Compound, System, Theory, Remark, Result
"Si(100)-(2×1) slab fully Br-capped at the dimers, one Br per dimer atom", "etch step (*Si)2SiBr2 → the surface without it + SiBr2(g) (SiBr2 leaving; once the site has reacted with 1 Br2), 1.18 nm² cell", r2SCAN+rVV10, includes the strain of a crowded layer; one ligand starts as a bridge to another atom, zero-point correction to the reaction energy to the separated products -0.09 eV
CCHCHCC(CHC)CHO on the (10-15) surface of ruthenium, -, rev-vdW-DF2, this method missed its lab check, "ΔEf (vs. CH4(g), H2O(g), H2(g)) 7.36 eV"
"methyl-terminated amorphous SiO2 with residual OH (2.8 Si-CH3 and 1.4 OH per nm²), a model of SiOCH", "reaction Ru(dmbd)(CO)3 → Ru(dmbd)(CO)2* + CO (Ru(dmbd)(CO)3 = tricarbonyl(2,3-dimethylbutadiene)ruthenium) at a full inhibitor layer of (dimethylamino)trimethylsilane (bound by SiMe3(NMe2) + H* → SiC3H9* + C2H7N; 0.7 per nm²), 1.45 nm² cell", optB88-vdW//r2SCAN+rVV10, "not checked against measurements; from a constrained structure, not a true saddle; one patch of a glass that a learned potential made; the slab may have a lower form", "transition-state level, with the zero of energy at the separated reactants 1.05 eV; Ea from the adsorbed state 1.84 eV; transition-state destabilization by the inhibitor (positive if raised), inhibited minus uninhibited surface at their respective best sites 0.36 eV"
amorphous InGaZnO4 of low density (5.24 g/cm³), "O atom (neighbours Ga at 1.82 Å (which has 4 O), Ga at 1.91 Å (4 O), Ga at 1.92 Å (4 O); 1.84 Å from the defect) at an O vacancy (charge +2; the missing O was bonded to 1 In and 2 Ga; nearest metals Ga at 1.9 Å, Ga at 2.2 Å, In at 2.7 Å, Ga at 3.2 Å and Zn at 3.5 Å)", r2SCAN, such values missed their lab check; a learned potential made the glass, ¹⁷O QCC (C_Q) 6.30 MHz; asymmetry parameter η of the electric field gradient tensor 0.13
free-standing (001) slab of polar orthorhombic (Pca21) HfO2 with 2 cation layers, "polar axis c, with 1 × (OH⁻ added on the positive face and H⁺ added on the negative face) per 26 Å² cell", one-shot HSE06 on r2SCAN+rVV10 orbitals and geometries, "not checked against measurements; rough, as the bare film leaves this phase", E(products) − E(reactants) per pair of charges put on the faces when the bare slab takes up H2O -0.349 eV
"a 2-atom Ru cluster on hydroxylated α-Al2O3(0001), with 15.3 bridging OH per nm²", unreacted with the surface, PBEsol, the same calculation in r2SCAN+rVV10 missed its lab check, energy of the heaped or upright form less the flat-lying form -0.33 eV
elementary step AlH2* + * → AlH* + H* on Mo(110), -, harmonic transition-state theory on rev-vdW-DF2, "this method missed its lab check on barriers; no saddle, as the path falls straight to the products", "log10 k_fwd (s⁻¹) at 200 °C 13.0; log10 k_fwd (s⁻¹) at 300 °C 13.1; log10 k_fwd (s⁻¹) at 400 °C 13.1; log10 of the reverse rate coefficient in s⁻¹ per surface site at 300 °C, for unit coverages of the reacting species 11.3"
Si0.5Ge0.5(100)(2×1) surface with one hydrogen atom bonded to each end of every dimer, "reacted EtCOOH (turned into C3H7O2 (with H from the slab, on Si)), coverage 0.82 per nm²", r2SCAN on r2SCAN+rVV10 geometries, one random arrangement of the alloy; other products may be lower, vacuum-level shift upon adsorption (vs. the adsorbate-free surface) -0.35 eV